First-principles data

* CH on HgI2: r2SCAN+rVV10 with HSE06 band edges electron barrier from the lower sheet into the upper 2.85 eV
* MgBr2/HfS2 van der Waals heterostructure: r2SCAN+rVV10 with HSE06 band edges electron barrier from the lower sheet into the upper 2.74 eV
* MoSe2/phosphorene van der Waals heterostructure: r2SCAN+rVV10 with HSE06 band edges electron barrier from the lower sheet into the upper 0.00219 eV
* LaOI/MgAl2S4 van der Waals heterostructure: r2SCAN+rVV10 with HSE06 band edges electron barrier from the lower sheet into the upper 0.445 eV
* In2Se3-oct on MoSe2: r2SCAN+rVV10 with HSE06 band edges electron barrier from the lower sheet into the upper -1.41 eV
* MoSi2N4/PtS2 van der Waals heterostructure: r2SCAN+rVV10 with HSE06 band edges electron barrier from the lower sheet into the upper 0.690 eV
* ZrNBr/HfNBr van der Waals heterostructure: r2SCAN+rVV10 with HSE06 band edges electron barrier from the lower sheet into the upper -0.408 eV
* HfSe2/MgPSe3 van der Waals heterostructure: r2SCAN+rVV10 with HSE06 band edges electron barrier from the lower sheet into the upper -1.17 eV
* LaOCl on WTe2: r2SCAN+rVV10 with HSE06 band edges electron barrier from the lower sheet into the upper 1.39 eV
* PtTe2/In2Se3-up van der Waals heterostructure: r2SCAN+rVV10 with HSE06 band edges (remark: unreliable, as it has next to no gap) electron barrier from the lower sheet into the upper 1.08 eV
* InOCl/WSe2 van der Waals heterostructure: r2SCAN+rVV10 with HSE06 band edges electron barrier from the lower sheet into the upper -0.914 eV
* SiH on InSe: r2SCAN+rVV10 with HSE06 band edges electron barrier from the lower sheet into the upper 1.44 eV
* Mo0.75W0.25Te2/In2Se3-oct van der Waals heterostructure: r2SCAN+rVV10 with HSE06 band edges (remark: unreliable, as it has next to no gap) electron barrier from the lower sheet into the upper 1.45 eV
* MgCl2/MoS2 van der Waals heterostructure: r2SCAN+rVV10 with HSE06 band edges electron barrier from the lower sheet into the upper 2.42 eV
* BiOBr/In2Se3-tet van der Waals heterostructure: r2SCAN+rVV10 with HSE06 band edges electron barrier from the lower sheet into the upper -0.888 eV
* Mg(OH)2/SiH van der Waals heterostructure: r2SCAN+rVV10 with HSE06 band edges electron barrier from the lower sheet into the upper 1.75 eV
* WTeSe/PtS2 van der Waals heterostructure: r2SCAN+rVV10 with HSE06 band edges electron barrier from the lower sheet into the upper 0.337 eV
* WSTe/SnSb2Te4 van der Waals heterostructure: r2SCAN+rVV10 with HSE06 band edges electron barrier from the lower sheet into the upper 1.35 eV
* GeS/MgPSe3 van der Waals heterostructure: r2SCAN+rVV10 with HSE06 band edges electron barrier from the lower sheet into the upper 0.457 eV
* Mo0.75W0.25Te2 on PtSeTe: r2SCAN+rVV10 with HSE06 band edges electron barrier from the lower sheet into the upper -0.0302 eV
* WSi2N4 on PtSe2: r2SCAN+rVV10 with HSE06 band edges electron barrier from the lower sheet into the upper 1.12 eV
* Mg(OH)2 on MoSi2N4: r2SCAN+rVV10 with HSE06 band edges electron barrier from the lower sheet into the upper 2.66 eV
* PtSeS/HfS2 van der Waals heterostructure: r2SCAN+rVV10 with HSE06 band edges electron barrier from the lower sheet into the upper 0.258 eV
* CaI2 on WTeS: r2SCAN+rVV10 with HSE06 band edges electron barrier from the lower sheet into the upper 1.95 eV